Formula, Space group, Case, Theory, Result
InGeTe2, "R-3m, no. 166", "(0001) surface, a half-occupied layer of In termination above Te", r²SCAN+rVV10, vertical relaxation of surface indium (negative towards the centre of the slab) -0.06 Å
Ba2ZnO2F2, "I4/mmm, no. 139", "(105) surface, a half-occupied layer of O termination above BaF", r²SCAN, vertical relaxation of surface oxygen (negative towards the centre of the slab) -0.18 Å
V12O29, "C2/m, no. 12", "(401) surface, O (out of VO) termination above O, V (out of VO) and O", r²SCAN, vertical relaxation of surface oxygen (negative towards the centre of the slab) 0.14 Å
Sc3RhC4, C2/m, "(110) surface, ending in C over Sc, C and Rh", r²SCAN, vertical relaxation of surface carbon (negative towards the centre of the slab) -0.36 Å
ordered Ga1.5Al0.5O3, "P-1, no. 2", "(010) surface, 2 O termination above GaAlO2", r²SCAN, vertical relaxation of surface oxygen (negative towards the centre of the slab) -0.03 Å
SrSnP, "P4/nmm, no. 129", "(110) surface, SrSnP termination above SrSnP", r²SCAN+rVV10, vertical relaxation of surface strontium (negative towards the centre of the slab) -0.04 Å; vertical relaxation of surface tin (negative towards the centre of the slab) -0.15 Å; vertical relaxation of surface phosphorus (negative towards the centre of the slab) 0.04 Å
MgH2Se2O8, "P21/c, no. 14", "(001) surface, O termination above H, O (out of SeO), Se (out of SeO), O and O", r²SCAN, vertical relaxation of surface oxygen (negative towards the centre of the slab) -0.14 Å
Co8Zn, "I4/mmm, no. 139", "(301) surface, Co8Zn termination above Co8Zn", r²SCAN, vertical relaxation of surface cobalt (negative towards the centre of the slab) -0.08 Å; vertical relaxation of surface zinc (negative towards the centre of the slab) 0.27 Å
NdNiGe3, Cmmm, "(131) surface, ending in NiGe3 over 2 Nd", r²SCAN, vertical relaxation of surface nickel (negative towards the centre of the slab) -0.43 Å
Ba2Ga2SiO7, "P21, no. 4", "(001) surface, BaO termination above GaO", r²SCAN, vertical relaxation of surface oxygen (negative towards the centre of the slab) -0.13 Å; vertical relaxation of surface barium (negative towards the centre of the slab) -0.09 Å
HoNiGe2, "Cmcm, no. 63", "(001) surface, HoNiGe2 termination above HoNiGe2", r²SCAN, vertical relaxation of surface holmium (negative towards the centre of the slab) -0.18 Å; vertical relaxation of surface nickel (negative towards the centre of the slab) -0.06 Å
AgBi3O6, P2/m, "(10-1) surface, ending in half a plane of Bi over 2 O", r²SCAN, vertical relaxation of surface bismuth (negative towards the centre of the slab) -0.03 Å
Sr4AlTaO8, "Cmmm, no. 65", "(101) surface, Sr4AlTaO8 termination above Sr4AlTaO8", r²SCAN, vertical relaxation of surface strontium (negative towards the centre of the slab) -0.13 Å; vertical relaxation of surface tantalum (negative towards the centre of the slab) -0.09 Å; vertical relaxation of surface aluminum (negative towards the centre of the slab) -0.14 Å
Ba3Mn2O8, "R-3m, no. 166", "(01-12) surface, O termination above Ba", r²SCAN+U, vertical relaxation of surface oxygen (negative towards the centre of the slab) 0.14 Å
Nb4VS8, P63/mmc, "(10-10) surface, ending in half a plane of Nb over 2 S", r²SCAN, vertical relaxation of surface niobium (negative towards the centre of the slab) -0.25 Å
Sc6IrO12, R-3, "(10-11) surface, ending in 2 O over Sc", r²SCAN, vertical relaxation of surface oxygen (negative towards the centre of the slab) -0.06 Å